Within r²SCAN+rVV10, the reaction Si-C + HBr → Si-Br + H-C of one molecule with one Si-C bond in CH$_{2}$-bridged OSG (SiCOH) with CH$_{2}$ at 25% of the bridging sites (modeled as Si$_{32}$C$_{16}$O$_{48}$H$_{32}$) (at one 1.87 Å bond picked for a low transition state, with the attacked Si bonded to 2 O and 2 C, and the leaving C to 2 H and 2 Si at angles of 109°, 110° and 111° to the bond, in the product) (remark: the glass is a bond-switching model) is found to have a distance from the attacked Si to the leaving C of 4.05 Å, a distance from the attacked Si to the molecule's Br of 2.25 Å, a distance from the molecule's Br to the transferred H of 2.64 Å and a distance from the leaving C to the transferred H of 1.09 Å.
The reaction Si-C + HBr → Si-Br + H-C of one molecule with one Si-C bond in hydrogenated amorphous silicon carbide (SiC:H) with 42% H (modelled as Si40C44H60) (at one 1.88 Å bond picked for a low transition state, with the attacked Si bonded to 3 C and 1 Si, and the leaving C to 2 H and 2 Si at angles of 111°, 111° and 112° to the bond, in the product) was studied in r²SCAN+rVV10 (remark: the glass is a bond-switching model), where its distance from the attacked Si to the leaving C equals 3.47 Å, its distance from the attacked Si to the molecule's Br equals 2.33 Å, its distance from the molecule's Br to the transferred H equals 3.03 Å and its distance from the leaving C to the transferred H equals 1.09 Å.
Within r²SCAN+rVV10, the reaction Si-C + HCl → Si-Cl + H-C of one molecule with one Si-C bond in H-containing amorphous SiOCN (11 at.% H, simulated as Si$_{40}$O$_{40}$N$_{18}$C$_{10}$H$_{14}$) (at one 1.98 Å bond picked for a low product, with the attacked Si bonded to 2 O, 1 N and 1 C, and the leaving C to 2 H and 2 Si at angles of 97°, 109° and 140° to the bond, with the molecule beside it, before it reacts) (remark: the glass is a bond-switching model) is found to have a distance from the attacked Si to the leaving C of 1.97 Å, a distance from the attacked Si to the molecule's Cl of 4.01 Å, a distance from the molecule's Cl to the transferred H of 1.30 Å and a distance from the leaving C to the transferred H of 4.40 Å.